p(2×2) asymmetric-dimer model of clean Si(100), one impact of a neutral 50 eV Ar atom, incident along the normal, aimed at a point 0.1 Å from the middle of the widest gap between the top atoms, on a line that passes 2.00 Å from Si 1.4 Å below the top and 0.10 Å from Si 2.7 Å below the top, slab at 0 K, at the moment of the greatest force on the projectile by r2SCAN+rVV10 on r2SCAN geometries (remark: not checked against measurements; one trajectory, not a mean) → potential energy (relative to the slab at rest and the projectile far away) 24.02 eV
bare Pt(111), one impact of a neutral 6.8 eV Xe atom, incident at 30° from the normal, on a line that passes 2.00 Å from Pt at the top and 1.15 Å from Pt at the top, slab at 0 K, at the moment of the greatest force on the projectile by PBEsol on r2SCAN geometries (remark: not checked against measurements; one trajectory, not a mean) → potential energy (relative to the slab at rest and the projectile far away) 2.91 eV
clean W(100) surface, one impact of a neutral 25 eV He atom, incident along the normal, on a line that passes 0.70 Å from W at the top and 1.64 Å from W 1.5 Å below the top, slab at 0 K, at the moment of the greatest force on the projectile by RPBE on r2SCAN geometries (remark: not checked against measurements; one trajectory, not a mean) → potential energy (relative to the slab at rest and the projectile far away) 15.50 eV
bare (100) face of Si0.5Ge0.5 reconstructed into a p(2×2) pattern of tilted dimers, one impact of a neutral 25 eV Ar atom, incident along the normal, aimed at a point 0.1 Å from the highest atom, which is Ge, on a line that passes 0.09 Å from Ge at the top and 1.84 Å from Ge 1.7 Å below the top, slab at 0 K, at the moment of the greatest force on the projectile by r2SCAN+rVV10 on r2SCAN geometries (remark: not checked against measurements; one trajectory, not a mean) → potential energy (relative to the slab at rest and the projectile far away) 15.67 eV
graphite(0001), one impact of a neutral 5 eV Ar atom, incident at 45° from the normal, on a line that passes 2.00 Å from C at the top and 1.01 Å from C at the top, slab at 0 K, at the moment of the greatest force on the projectile by PBEsol on r2SCAN geometries (remark: not checked against measurements; one trajectory, not a mean) → potential energy (relative to the slab at rest and the projectile far away) 1.74 eV
adsorbate-free monoclinic HfO2(-111), one impact of a neutral 15 eV Ar atom, incident along the normal, on a line that passes 0.80 Å from O 1.2 Å below the top and 1.59 Å from Hf 1.2 Å below the top, slab at 0 K, at the moment of the greatest force on the projectile by RPBE on r2SCAN geometries (remark: not checked against measurements; one trajectory, not a mean) → potential energy (relative to the slab at rest and the projectile far away) 9.75 eV
rearranged form of amorphous SiO2 with F, one impact of a neutral 15 eV Ar atom, incident along the normal, on a line that passes 0.56 Å from F 1.4 Å below the top and 0.92 Å from Si 2.3 Å below the top, slab at 0 K, at the moment of the greatest force on the projectile by r2SCAN+rVV10 on r2SCAN geometries (remark: not checked against measurements; one trajectory, not a mean; a learned potential made the glass) → potential energy (relative to the slab at rest and the projectile far away) 5.32 eV
single-layer MoS2, one impact of a neutral 25 eV Ar atom, incident along the normal, aimed at a point 0.1 Å from the highest Mo atom, on a line that passes 1.77 Å from S at the top and 1.80 Å from S at the top, slab at 0 K, at the moment of the greatest force on the projectile by PBEsol on r2SCAN geometries (remark: not checked against measurements; one trajectory, not a mean) → potential energy (relative to the slab at rest and the projectile far away) 16.02 eV
clean Cu(111) surface, one impact of a neutral 25 eV H atom, incident along the normal, on a line that passes 0.71 Å from Cu at the top and 1.90 Å from Cu at the top, slab at 0 K, at the moment of the greatest force on the projectile by RPBE on r2SCAN geometries (remark: not checked against measurements; one trajectory, not a mean; leaves out the loss to the electrons, which may be larger) → potential energy (relative to the slab at rest and the projectile far away) 10.53 eV
clean Ru(0001) surface, one impact of a neutral 25 eV Ar atom, incident along the normal, aimed at a point 0.1 Å from the highest Ru atom, on a line that passes 0.10 Å from Ru at the top and 1.48 Å from Ru 2.0 Å below the top, slab at 0 K, at the moment of the greatest force on the projectile by r²SCAN (remark: not checked against measurements; one trajectory, not a mean) → potential energy (relative to the slab at rest and the projectile far away) 18.84 eV